{"formula": "P42/nmc-phase Hf0.5Zr0.5O2 whose cation sites are 6.25% Al and whose O sites are 1.56% vacant, the vacancies compensating the dopant", "case": "Hf15Zr15Al2O63 SQS supercell, one configuration, matched to the polar phase's (111) plane at +3% biaxial strain, own lowest-energy orientation", "xc": "DFT (LDA)", "remark": "the same calculation in r2SCAN+rVV10 missed its lab check; the tetragonal cell is distorted, and is tetragonal only on average", "energy with respect to the monoclinic-phase film [meV per formula unit]": 13.8}
{"formula": "beta-N4Si3", "case": "carbon-carbon pair (C_N–C_N), charge -1, spin 1/2, on the N site with 3 Si at a mean 1.73 Å and the N site with 3 Si at a mean 1.73 Å, about C3h symmetry, nucleus: N with 3 Si at 1.74 Å, 3.0 Å from the atom with the most spin, mean of 2 alike", "xc": "hybrid DFT (HSE06)", "remark": "this charge is never the stable one", "isotropic hyperfine parameter A_iso of ¹⁴N [MHz]": 3.41, "axial part b of the ¹⁴N hyperfine interaction (A∥ = a_iso + 2b) [MHz]": 1.39, "quadrupolar coupling constant C_Q for nitrogen-14 [MHz]": -2.30, "quadrupole asymmetry parameter": 0.00, "∫(ρ↑ − ρ↓) dV over the atom's Voronoi cell [electrons]": 0.027, "s-orbital spin population in the atom's PAW sphere [electrons]": 0.001}
{"formula": "HfO4Si", "sg": "I4_1/amd", "case": "nitrogen atom occupying an oxygen lattice site, charge 0, spin 1/2, about Cs symmetry, nucleus: O with 1 Si at 1.63 Å and 2 Hf at 2.11 to 2.28 Å, 2.82 Å from the atom with the most spin, mean of 2 alike", "xc": "r²SCAN on HSE06 geometries", "∫(ρ↑ − ρ↓) dV over the atom's Voronoi cell [electrons]": 0.024}
{"formula": "corundum (Al2O3)", "case": "interstitial bromine atom, lowest-energy structure on the migration pathway", "xc": "DFT (r2SCAN)", "remark": "a rival form or path lies close; not checked against measurements", "relaxation volume at charge +1, Fermi level at the top of the valence band [Å3]": 26.3, "relaxation volume at charge +1, Fermi level at the bottom of the conduction band [Å3]": 34.3}
{"formula": "the reaction Ti(NH2)Br4* → TiBr4* + NH2* on N/Ti-terminated TiN(100)", "xc": "optB88-vdW//rev-vdW-DF2", "remark": "this method puts whole depositions too far uphill", "reaction energy with each species adsorbed separately [eV]": -0.06}
{"formula": "clean (110) surface of tungsten", "case": "MoO2Cl2 adsorbed on a full inhibitor layer of pyridine (bound by pyridine → C5H4N* + ½ H2; 4.7 per nm²), less one molecule per cell,, 1.48 nm² periodic slab, gas held at 10 Pa", "xc": "transition-state theory on rev-vdW-DF2//r²SCAN+rVV10", "remark": "not checked against measurements; it binds more strongly between the inhibitors; the adsorbed precursor has a lower state, perhaps behind a barrier; the inhibitors move aside, over an unknown barrier; with estimated vibrations", "lg θ_eq for molecular adsorption at 400 °C, with no reactions considered": 0.0}
{"formula": "MoO(CH2CHCH2) on Mo(110)", "xc": "optB88-vdW//rev-vdW-DF2", "remark": "the same calculation in rev-vdW-DF2 missed its lab check", "ΔE_f [Mo(s), CH4(g), H2O(g), H2(g) reference] [eV]": 0.38}
{"formula": "Σ9 (114)[1-10] symmetric tilt grain boundary in fluorite CoSi2", "xc": "DFT (r2SCAN)", "remark": "not checked against measurements", "grain boundary energy per unit area [J m⁻²]": 1.242, "excess volume per unit area [angstrom]": 0.30}
{"formula": "pair of bare Ru(0001) and, as its reference, amorphous Ta2O5 with 4.7 OH/nm²", "case": "initial uptake of tricarbonyl(trimethylenemethane)ruthenium with no inhibitor, precursor pressure of 10 Pa", "xc": "transition-state theory on rev-vdW-DF2//r²SCAN+rVV10 (no better than guessing on published processes)", "remark": "this method missed its lab check on sticking probabilities; first steps on ideal surfaces, not a film's selectivity; one patch of a glass that a learned potential made; the limits are for a further step that takes 1 s or no time; the slab has a lower form; this approach missed its lab check on selectivity; uptake on Ru(0001) may be too high; uptake on Ta2O5 may be too low", "lower limit of log_10[R_uptake(Ru(0001))/R_uptake(Ta2O5)] at 150 °C": 8.4, "lower limit of log_10[R_uptake(Ru(0001))/R_uptake(Ta2O5)] at 250 °C": 7.7, "lower limit of log_10[R_uptake(Ru(0001))/R_uptake(Ta2O5)] at 350 °C": 7.2, "upper limit of log10 of the uptake rate on Ru(0001) over that on Ta2O5 at 150 °C": 11.5, "upper limit of log10 of the uptake rate on Ru(0001) over that on Ta2O5 at 250 °C": 12.8, "upper limit of log10 of the uptake rate on Ru(0001) over that on Ta2O5 at 350 °C": 12.6}
{"formula": "reaction Al(CH3)* → Al* + CH3* on Al/Ni-terminated NiAl(110) precovered with 12.8 Al per nm²", "case": "simulation cell of 0.94 nm² in the surface plane", "xc": "r²SCAN+rVV10//rev-vdW-DF2", "remark": "the same calculation in rev-vdW-DF2 missed its lab check on clean surfaces' barriers; the surface itself rearranges", "E_TS − E(separately adsorbed products) [eV]": 0.28}
{"formula": "a-InGaZnO (In:Ga:Zn = 1:1:4)", "case": "Zn atom (bonded to 4 O; 2.27 Å from the defect) at an O vacancy holding two H (charge +2; as one H on metal and a hydroxyl; the missing O was bonded to 1 Ga and 2 Zn; nearest metals Ga at 1.8 Å, Zn at 1.9 Å, Zn at 2.9 Å, Ga at 3.3 Å and Zn at 3.4 Å)", "xc": "DFT (r2SCAN)", "remark": "such values missed their lab check; a learned potential made the glass; the sign means little, as η is near 1", "⁶⁷Zn quadrupolar coupling constant C_Q [MHz]": 23.9, "η (EFG)": 0.99}
{"formula": "Cu in place of one Si atom 5.0 Å below the Ni/Si-terminated NiSi(010) surface", "case": "axes b < a < c", "xc": "rev-vdW-DF2", "remark": "this method missed its lab check on pure metals", "substitution energy of Cu for Si relative to bulk Cu and bulk Si [eV]": 1.25}
{"formula": "Al(acac)I2 adsorbed on Al/Sc-terminated Al3Sc(111)", "case": "acac: acetylacetonate", "xc": "rev-vdW-DF2", "remark": "this method missed its lab check", "adsorption energy ΔE_ads (exothermic negative) [eV]": -2.33, "formation energy E_f with respect to solid aluminum and gaseous CH4, H2O, HI and H2 [eV]": -0.91}
{"formula": "a 3-layer stack of WSe2 in AbA BcB CaC stacking", "case": "sites lettered from the bottom, anions in capitals", "xc": "DFT (LDA)", "remark": "not checked against measurements; the LDA lacks long-range dispersion", "interlayer binding energy E_b per interface [meV/Å²]": 12.50}
{"formula": "InGaZnO4", "sg": "P2/m", "case": "Al on Ga's site next to interstitial F, Ga and Zn ordered in rows, charge +2, spin 3/2, about C1 symmetry, nucleus: Al with 5 O at 1.82 to 1.96 Å and 1 F at 1.84 Å, part of the defect, 1.96 Å from the atom with the most spin", "xc": "hybrid DFT (HSE06)", "remark": "the isotropic part lacks core polarization", "smallest-magnitude principal component of A(²⁷Al) [MHz]": -8.47, "principal ²⁷Al hyperfine coupling of second-largest magnitude [MHz]": -10.1, "principal ²⁷Al hyperfine coupling of largest magnitude [MHz]": -10.7}
{"formula": "lone Rh ad-atom directly on InP(110), with no layer in between", "case": "any adsorbate–surface reaction included", "xc": "HSE06+D3(BJ)//r²SCAN+rVV10", "remark": "the same calculation in r2SCAN+rVV10 missed its lab check; it reacts with the surface, and a lower structure may well be missing", "E_bind vs. free atom (> 0 if bound) [eV]": 3.83}
{"formula": "atomistic model 4 of SiO2 on the basal planes of 4H-SiC", "case": "regular C-C bond with added H (charge -1; 0.5 Å into the 4H-SiC from the interface at the Si face (0001) of 4H-SiC; nearest its centre are C at 0.5 Å, H at 1.0 Å and C at 1.2 Å) in a stack", "xc": "PBEsol on HSE06 geometries", "remark": "atoms' shifts narrowly missed their lab check; one small model of the interface; the named bond stays whole, and another breaks", "initial-state contribution to the defect-induced Si 2p binding-energy shift of an atom 3.3 Å from the defect's center [eV]": -0.39, "initial-state contribution to the defect-induced O 1s binding-energy shift of an atom 3.5 Å from the defect's center [eV]": -0.28, "initial-state contribution to the defect-induced C 1s binding-energy shift of an atom 3.5 Å from the defect's center [eV]": -0.46, "initial-state contribution to the defect-induced Si 2p binding-energy shift of an atom 3.5 Å from the defect's center [eV]": -0.44, "initial-state contribution to the defect-induced Si 2p binding-energy shift of an atom 3.7 Å from the defect's center [eV]": -0.31, "defect-induced chemical shift of the carbon 1s binding energy (initial state, one atom, lower-valued of 2 environments at 3.9 Å from the defect centre) [eV]": -0.53}
{"formula": "P on Si's site with added H near the interface of HfO2/SiO2 on Si0.75Ge0.25(001) strained to Si", "case": "3.1 Å into the Si0.75Ge0.25 from interface 1, the upper (001) face of Si0.75Ge0.25 against SiO2", "xc": "DFT (r2SCAN)", "remark": "one site in one model; the passivant doesn't stay bonded at the defect; not checked against measurements", "binding energy (positive if bound) relative to interstitial H 6.6 Å into the Si0.75Ge0.25 (Fermi level at the VBM of Si0.75Ge0.25) [eV]": 0.44, "binding energy (positive if bound) relative to interstitial H 6.6 Å into the Si0.75Ge0.25 (Fermi level at mid-gap of Si0.75Ge0.25) [eV]": 1.01, "binding energy (positive if bound) relative to interstitial H 6.6 Å into the Si0.75Ge0.25 (Fermi level at the CBM of Si0.75Ge0.25) [eV]": 1.03}
{"formula": "silylated SiO2 (α-cristobalite, (101) face) with 2.4 –OSi(CH₃)₃ and 2.4 residual OH per nm²", "case": "C atom (in C3H9Si; bonded to 3 H and Si; one of 3 alike) of the adsorbed product of the step O-H* + SiMe3(NMe2) → O-SiMe3* + HNMe2, 0.61 nm⁻² coverage", "xc": "r²SCAN ΔSCF on r²SCAN+rVV10 geometries", "remark": "its lab check passed, but had no case like this; one of several forms of this termination; the product may have lower forms", "BE(C 1s) relative to E_vac of the surface prior to adsorption (single-line experimental calibration) [eV]": 288.82}
{"formula": "non-polar orthorhombic (Pbcn) HfO2 with Cd on 3.12% of the cation sites and compensating vacancies on 1.56% of the O sites", "case": "stress-free, one quasi-random Hf31CdO63 cell", "xc": "r²SCAN+rVV10", "unit-cell volume per cation site [Å3]": 36.51}
{"formula": "the gas-phase dissociation Cu(OMe)⁻ → Cu⁻ + OCH3", "xc": "ωB97M-V//ωB97X-D3(BJ)", "remark": "not checked against measurements", "dissociation energy D_0 [eV]": 2.37}
{"formula": "lutetium and tantalum co-doped Hf0.5Zr0.5O2, antipolar orthorhombic phase (Pbca), at 12.5% and 12.5% of cation sites, respectively", "case": "zero stress, one Hf12Zr12Lu4Ta4O64 special quasirandom structure (SQS)", "xc": "HSE06 on r²SCAN+rVV10 geometries", "remark": "not checked against measurements", "energy relative to the polar orthorhombic Pca2_1 phase [meV per formula unit]": -9.6}
{"formula": "lanthanum-doped wurtzite Zn0.67Mg0.33O (8.33% of the cation sites) with 4.17% compensating cation vacancies", "case": "zero stress, one Zn26Mg16La4O48 special quasirandom structure (SQS)", "xc": "DFT (LDA)", "remark": "not checked against measurements", "a-axis lattice constant [angstrom]": 3.240, "c-axis lattice parameter [angstrom]": 5.166}
{"formula": "perovskite LaScO3", "case": "(001) film at -1% biaxial strain, space group P21/m, pseudocubic axes a ≤ b", "xc": "DFT-PBEsol", "remark": "not checked against measurements", "a-axis lattice constant [angstrom]": 3.987, "lattice parameter b [angstrom]": 3.987, "c-axis lattice constant [angstrom]": 4.064, "volume per formula unit [Å3]": 64.57, "average inter-octahedral bond angle at the shared anions [degrees]": 148.1, "maximum deviation of the cell angles from 90° [degrees]": 1.2}
{"formula": "TaN", "sg": "P-6m2", "case": "WC-type structure, under a constant hydrostatic pressure of 8 GPa, in shear on (0001) along [1-100], other stresses relaxed, stress and strain counted from the hydrostatic state", "xc": "DFT-PBEsol", "remark": "not checked against measurements", "τ_ideal (true shear stress, first peak) [GPa]": 31.4, "engineering shear strain γ_m corresponding to the stress maximum [%]": 15.7}
{"formula": "Mg-Ti co-doped wurtzite GaN with 12.5% Mg and 12.5% Ti on the cation sites", "case": "stress-free, single Ga36Mg6Ti6N48 special quasirandom structure, lowest-barrier path found without constraints for polarization reversal in 48 formula units", "xc": "HSE06 on r²SCAN+rVV10 geometries", "remark": "not checked against measurements", "energy barrier to polarisation reversal, ΔE_b [meV per formula unit]": 78.4}
{"formula": "the transition state for diffusion of C into the stepped Ir(211) surface", "case": "1.4 C atoms/nm², between its most stable site up to 2.15 Å deep and that 2.15 to 4.3 Å deep", "xc": "rev-vdW-DF2", "Δr_max (host atoms) [angstrom]": 0.32, "E_strain(host) [eV]": 1.89}
{"formula": "polar orthorhombic (Pca21) ZrO2 with 12.5% Ce on the cation sites, the dopants clustered on neighbouring sites", "case": "stress-free Zr28Ce4O64 cell, monodomain, 1 = long axis, 3 = polarization direction with fluorite as the nonpolar reference", "xc": "DFT (r2SCAN)", "remark": "not checked against measurements", "d33 [pm/V]": -2.2, "d31 [pm/V]": -3.6, "d32 [pm/V]": -2.9, "d15 [pm/V]": -3.0, "d24 [pm/V]": 9.0, "film piezoelectric modulus d33,f under substrate clamping, along c [pm/V]": -4.21}
{"formula": "an extra Li atom in amorphous La2Si2O7", "case": "charge +1, mean over cells' lowest sites", "xc": "DFT (r2SCAN)", "remark": "a learned potential made the glass", "QTAIM charge of Li [e]": 0.90, "total spin moment M_tot [μ_B]": 0}
{"formula": "ZB AsGa", "case": "interstitial germanium atom, lowest-energy structure on the migration pathway", "xc": "hybrid DFT (HSE06)", "remark": "the same calculation in r2SCAN missed its lab check", "principal value of the isotropic elastic dipole tensor, P, for q = +2 and E_F = E_VBM (positive = expansive) [eV]": 10.2}
{"formula": "a-InGaZnO (In:Ga:Zn = 1:1:2)", "case": "In atom (neighbours O at 2.13, 2.14, 2.30, 2.33 and 2.35 Å; nearest metal Zn at 2.92 Å; 2.11 Å from the defect) with the most spin in its sphere at an O vacancy (charge +1; the missing O was bonded to 2 In and 2 Zn; nearest metals Zn at 2.0 Å, In at 2.1 Å, In at 2.3 Å, Zn at 2.4 Å and In at 3.2 Å)", "xc": "HSE06 on r²SCAN geometries", "remark": "a learned potential made the glass; this form is never the stable one in HSE06", "s-orbital spin population in the atom's PAW sphere [electrons]": 0.091, "atomic p spin population (PAW sphere) [electrons]": 0.049, "net spin of d character in the atom's projector augmented-wave sphere [electrons]": 0.005}
{"formula": "breakup of the free negative ion CHI3⁻ into CHI2 and I⁻ fragments", "xc": "ωB97M-V//ωB97X-D3(BJ)", "remark": "not checked against measurements", "dissociation energy D_0 [eV]": 0.41}